Calculated properties

| formula | symmetry | case | functional | remark | result |
|---|---|---|---|---|---|
| neutral Cs atom interacting with a neutral Bi atom in vacuum | - | lowest-energy electronic solution found | scalar-relativistic r2SCAN | - | highest occupied one-electron energy level at an internuclear separation of 0.9 Å -3.16 eV; highest occupied one-electron energy level at an internuclear separation of 1 Å -3.26 eV; highest occupied one-electron energy level at an internuclear separation of 1.1 Å -3.61 eV; highest occupied one-electron energy level at an internuclear separation of 1.2 Å -3.84 eV; highest occupied one-electron energy level at an internuclear separation of 1.3 Å -3.95 eV; highest occupied one-electron energy level at an internuclear separation of 1.4 Å -4.00 eV |
| self-trapped-hole peroxide center with net charge +2 in amorphous In-Ga mixed oxide ([In]:[Ga] = 1:5) | - | on atoms within a few Å of an O site at the top of the valence band, originally bonded to Ga at 1.77 Å, Ga at 1.81 Å | HSE06 (relaxed in HSE06) | a learned potential made the glass; not checked against measurements, and a related check on crystals missed; one site in one model | U_eff -0.42 eV |
| interstitial O in amorphous In-Ga-Zn oxide (In:Ga:Zn = 2:1:2) | - | at a site where it rests at charge 0 as a peroxide ion, with O bonded to Zn at 1.95 Å, In at 2.14 Å, and O bonded to In at 2.17 Å, In at 2.34 Å | DD-PBE0 | a learned potential made the glass; not checked against measurements, and a related check on crystals missed; one site in one model | trap depth Ec − Et (0/2-) 0.92 eV; trap level Et − Ev (0/2-) 2.30 eV |
| bare Ru(0001) | - | N atom (bonded to 2 C and Si, and to Ru of the surface; one of 2 alike) of intact adsorbed SiMe2(NMe2)2, coverage 0.99 per nm² | RPBE ΔSCF on r2SCAN+rVV10 geometries | its lab check passed, but had no case like this | BE(N 1s) relative to the Fermi edge with single-line experimental calibration 399.71 eV |
| 4H-SiC(0001), with one H on each top Si atom, after adsorbing 2.0 HF per nm² | - | reaction HF(g) → HF(surface, split or whole), periodic surface cell, 0.98 nm² in area | r2SCAN+rVV10 | this method missed its lab check on metals; a rebuilt layer, which a real surface needn't reach; on the hexagonally stacked one of this polytype's two terraces | mean energy of reaction for building up this coverage from zero -1.00 eV; ΔEr averaged over the coverage interval starting at 1.0 nm⁻² and ending at this coverage -1.98 eV |
| the reaction MoO(NH)(OH)* → MoO2(NH)* + H* on Mo/N-terminated β-Mo2N(001) | - | - | harmonic transition-state theory on RPBE//rev-vdW-DF2 | the program warned about an electronic state | log10 kf(200 °C) in s⁻¹ 6.1; log10 kf(300 °C) in s⁻¹ 7.3; log10 kf(400 °C) in s⁻¹ 8.2; log10 of the reverse rate constant in s⁻¹ at 300 °C, per site at unit coverages 1.4 |
| C4H4O5²⁻(aq) | - | singlet, protonated at alcohol O; ligand, in any protonation state: L-malate | B3LYP-D4/C-PCM with no outer waters | - | highest harmonic vibrational frequency 3572 1/cm |
| AsNb | I41md | unsupported (100) film with a thickness of 0.69 nm, made, number of atomic layers N = 4 | RPBE on rescaled r2SCAN geometries | a slightly lower magnetic state may exist | N(EF) 0.985 states/(eV atom) |
| near-interface O vacancy in the nitrided SiO2/4H-SiC system on the polar (0001) and (000-1) faces | - | 5.4 Å into the amorphous SiO2 from interface 2, the C face, (000-1), of 4H-SiC against nitrided SiO2, at a site bonded to 2 Si, Fermi level at the VBM of 4H-SiC, against O2 molecules | r2SCAN | one site in one model; a lower state of another sort isn't counted; not checked against measurements | formation energy of the defect with charge q = +1 5.92 eV |
| bare (111) surface of Cu2O | - | ordered monolayer of the thiol C12H26S (R-SH → RS* + H*, R = dodecyl, H* on a surface anion), 3.23 molecules per square nanometre, with 1 in the computational cell | r2SCAN+rVV10 on rev-vdW-DF2 geometries | not checked against measurements; a non-stoichiometric surface may be more stable; includes a rearrangement of the surface | reaction energy per molecule relative to the uncoated surface and gas-phase molecules (negative = favorable) -2.76 eV |
| gaseous InH2(OH2) | - | name: aquadihydridoindium | ωB97M-V//ωB97X-D3(BJ) | not checked against measurements | VIE 6.94 eV; adiabatic IE 5.75 eV; vertical electron affinity (VEA) 0.47 eV; AEA (anion consists of loosely bound fragments) 1.51 eV; anion VDE (anion is a weakly bound complex of fragments) 2.25 eV |
| gas-phase reaction SiFI3 → SiFI + I2 | - | - | PBE0-D3(BJ) | - | imaginary-mode wavenumber at the first-order saddle point, sign dropped 138 1/cm; shortest Si-I distance in the transition state (breaking bond) 2.593 Å; longest Si-I distance in the transition state (breaking bond) 3.121 Å; forming I–I bond length in the transition state 3.194 angstrom |
| single Ta atom on freestanding 1H-phase MoTe2 monolayer with two Te vacancies on opposite faces at nearest sites | - | adsorbed state, 61-atom supercell of the sheet | HSE06+rVV10 on r2SCAN+rVV10 geometries | - | highest occupied eigenvalue aligned to the electrostatic vacuum potential on the atom's side -4.96 eV; E_LUMO − E_vac (atom side) -3.84 eV |
| ZnO(10-10) (wurtzite, P6_3mc, bare surface) | - | reaction Zn* + 2 HCl(g) + 2 pyridine(g) → Zn vacancy holding 2 H + ZnCl2(py)2(g) (py = pyridine) at a top Zn atom (originally bonded to 3 O), periodic surface cell, 1.34 nm² in area | rev-vdW-DF2//r2SCAN+rVV10 | not checked against measurements | energy change of the overall reaction per etched atom -3.12 eV |
| InGaZnO4 quenched into the amorphous state at 3 K ps⁻¹ | - | Ga atom (bonded to 5 O; 3.75 Å from the defect) at an O vacancy (charge 0; the missing O was bonded to 2 Ga and 2 Zn; nearest metals Ga at 1.5 Å, Zn at 1.8 Å, Zn at 1.9 Å, Ga at 2.4 Å and Zn at 3.5 Å) | r2SCAN | not checked against measurements; a learned potential made the glass; with the core hole its sign may differ | initial-state Ga 1s core-level binding energy shift relative to the Ga average in the defect-free film 0.06 eV; change in the atom's initial-state Ga 1s binding energy on introducing the defect 0.09 eV |
| sinoite (N2OSi2) | - | nearest-neighbor Vac_Si–Vac_O pair, charge -1, spin 1/2, about C1 symmetry, nucleus: N with 2 Si at 1.63 Å, 3.05 Å from the atom with the most spin | r2SCAN on HSE06 geometries | - | Voronoi atomic spin population ρ 0.053 electrons |
| the gas-phase reaction Ti(NH2)(NMe2)3 → Ti(NMe2)3 + NH2 | - | - | r2SCAN-D4//PBE0-D3(BJ) | not checked against measurements | bond dissociation enthalpy at 298 K 374.7 kJ mol⁻¹ |
| amorphous In-Ga-Zn oxide (In:Ga:Zn = 1:4:1) | - | O atom (bonded to 3 Ga and 1 Zn; to 1 In and 2 Ga without the defect; 3.34 Å from the defect) at an O vacancy holding one H (charge -1; as H on metal; the missing O was bonded to 3 Ga; nearest metals Ga at 1.8 Å, Ga at 2.0 Å, Ga at 2.3 Å, In at 2.8 Å and Ga at 2.9 Å) | r2SCAN | such values missed their lab check; a learned potential made the glass; metals trap two of the electrons, and in HSE06 such forms are almost never as stable as charge +1; includes a lasting rearrangement of the glass | ¹⁷O C_Q -3.51 MHz; asymmetry ηQ of the quadrupole coupling tensor 0.77 |
| amorphous In-Ga-Zn oxide (In:Ga:Zn = 10:1:1) | - | In atom (bonded to 5 O; to 6 O without the defect; 2.84 Å from the defect) at an O vacancy holding one H (charge +1; as H on metal; the missing O was bonded to 3 In and 1 Zn; nearest metals In at 2.1 Å, In at 2.2 Å, Zn at 2.4 Å, In at 2.8 Å and In at 3.4 Å) | HSE06 on r2SCAN geometries | such values missed their lab check, which had only other elements; a learned potential made the glass | ¹¹⁵In quadrupolar coupling constant C_Q -337 MHz |
| c-Si | - | nearest-neighbor H_i–Au_Si pair, charge 0, spin 1, about Cs symmetry, nucleus: Si with 1 H at 1.69 Å, 3 Si at 2.33 to 2.35 Å and 1 Au at 2.55 Å, 2.55 Å from the atom with the most spin | r2SCAN on HSE06 geometries | the ground state is unsure | Voronoi atomic spin population ρ 0.095 electrons |
| Si dangling-bond defect backed by Ge, O and Si, one each, near the interface of HfO2/SiO2 on Si0.5Ge0.5(001) strained to Si | - | 0.7 Å into the Si0.5Ge0.5 from interface 1, the upper (001) face of Si0.5Ge0.5 against SiO2, total charge 0, reaction: Si• + H2O → Si-OH + H | LC-ωPBE | one path at one site in one model; the released atom ends up bonded, not free; the products have a lower arrangement; not checked against measurements | formation energy of the final state from the neutral dangling bond and gas-phase H2O 0.02 eV |
| B2Zr | P6/mmm | vacancy-mediated migration of Al, replacing zirconium, with a zirconium-site vacancy as its partner | r2SCAN | not checked against measurements; may not be converged with the cell's size | vacancy–solute binding energy, positive for attraction 0.04 eV |
| α-quartz O2Si | - | nearest-neighbor N_O–As_Si pair, charge +1, spin 1/2, about C1 symmetry, nucleus: As with 3 O at 1.68 Å and 1 N at 1.76 Å, part of the defect, 1.76 Å from the atom with the most spin | HSE06 | the isotropic part lacks core polarization; in a test radical the isotropic part was over 25% off the all-electron value | isotropic part of the ⁷⁵As hyperfine interaction -123 MHz; axial hyperfine interaction parameter b for ⁷⁵As (where A∥ = a + 2b) -3.68 MHz |
| aqueous Ti(OH)2F-OTi(OH)3 + HF reaction (Ti–O cleavage, TiO2 cluster model) | - | 3 extra explicit H2O, [etchant] = 1 M, incoming ligand coordinates to the metal first | LC-ωPBE-D3(BJ)/SMD//B3LYP-D4 | this method missed its lab check; the change with temperature is unreliable; the metal has fewer neighbors than in many solids, so may react far more easily than its film; the metal may hold too few waters; ωB97M-V's barriers on metals are below measured ones; forms with a further bridge, which can be much lower, were left out | base-10 logarithm of the per-bond Eyring rate in s⁻¹ at 80 °C and an etchant concentration of 1 mol L⁻¹ 6.6 |
| elementary step CH3CH2CH2CH3* + * → CH3CH2CH2CH2* + H* on W(110) | - | - | harmonic transition-state theory on rev-vdW-DF2 | this method missed its lab check on barriers | log10 kf(200 °C) in s⁻¹ 6.7; log10 kf(300 °C) in s⁻¹ 7.6; log10 kf(400 °C) in s⁻¹ 8.3; log10 of the reverse rate constant in s⁻¹ at 300 °C, per site at unit coverages 0.7; log10 of the reaction probability per incident gas molecule at 300 °C -4.0 |
| CrB-type ScSi | - | - | LAK | not checked against measurements | ballistic conductance per unit area across the (001) plane 0.818 ×10¹⁵ S/m²; ballistic conductance per unit area across the (100) plane 0.260 ×10¹⁵ S/m²; ballistic conductance per unit area across the (010) plane 0.327 ×10¹⁵ S/m²; ballistic conductance per unit area across the (110) plane 0.278 ×10¹⁵ S/m²; ballistic conductance per unit area across the (101) plane 0.630 ×10¹⁵ S/m²; ballistic conductance per unit area across the (011) plane 0.772 ×10¹⁵ S/m² |
| hydrogenated amorphous silicon nitride (a-SiN:H, 20 at.% H, Si44N62H26 supercell) | - | reaction Si-H + H2O → Si-OH + H2 of one molecule with one Si-H bond, at one Si–H bond of length 1.48 Å chosen for a low saddle-point energy, with nearest neighbours 1 H and 3 N for the attacked atom and 1 Si for the leaving atom | PBE0-D3(BJ) on r2SCAN+rVV10 geometries | the glass is a bond-switching model | theoretical Γ-point band gap of the cell before the molecule is introduced 5.73 eV; theoretical supercell band gap at Γ with the unreacted molecule nearby 5.81 eV; theoretical Γ-point band gap of the cell at the transition state 5.93 eV; theoretical product-state energy gap of the cell at the Gamma point 5.76 eV |
| gaseous SiF4(NMe3) | - | name: tetrafluoro(trimethylamine)silicon | ωB97M-V//ωB97X-D3(BJ) | the ion is at best metastable | Si-centred 3s character of the orbital holding the additional electron in the fragmented anion 35 %; Si-centred 3p character of the orbital holding the additional electron in the fragmented anion 25 %; F-centred 2p character of the orbital holding the additional electron in the fragmented anion 20 %; portion of the attached electron's MO in the fragmented anion not spanned by the occupied free-atom shells 12 %; r_rms of the excess-electron orbital (fragmented anion) 1.9 angstrom |
| gaseous ZrCl3⁻ | - | singlet, anion of: zirconium trichloride | ωB97X-D3(BJ) | a ground state's spin is unsure | centre-to-ligand Zr–Cl distance 2.400 angstrom; Cl-Zr-Cl bond angle (min.) 118 °; widest angle at zirconium between two Zr–Cl bonds 122 ° |
| gaseous Zr(SH)3 | - | name: tris(sulfanyl)zirconium | binary-encounter-Bethe (BEB) theory on Hartree-Fock orbitals with an ωB97M-V threshold | not checked against measurements; Hartree-Fock's electronic state may differ from DFT's | Maxwellian electron-impact ionization rate coefficient at Te = 2 eV 8.1e-16 m³/s; Maxwellian electron-impact ionization rate coefficient at Te = 3 eV 5.4e-15 m³/s; Maxwellian electron-impact ionization rate coefficient at Te = 5 eV 3e-14 m³/s; Maxwellian electron-impact ionization rate coefficient at Te = 10 eV 1.4e-13 m³/s |
| perovskite cell of 4 SrTiO3 units with 3 of its strontium atoms replaced by barium | - | lowest arrangement found, (111) film at -2% biaxial strain, space group Pm, pseudocubic axes a ≤ b ≤ c, single domain at 0 K and fixed strain | r2SCAN+rVV10 with PBEsol's Born charges and ε∞ | this method missed its lab check; functionals disagree over twofold along one direction; functionals disagree on how polar it is; for one orientation of the dopants; the cell is polar, so this may be a frozen ferroelectric's response; omits the quantum motion that keeps real SrTiO3 non-polar | minimum eigenvalue of the total (electronic + ionic) dielectric tensor 69.8; intermediate principal component of the diagonalized static dielectric tensor 100; ε_static (largest eigenvalue) 102 |
| neutral loss of PF3 on electron ionization of gaseous Ru(CO)3(PF3) (products: Ru(CO)3⁺ + PF3 + 2 e⁻) | - | - | ωB97M-V//ωB97X-D3(BJ) | not checked against measurements; far from the other functionals | thermochemical reaction threshold ΔE(0 K) 8.84 eV |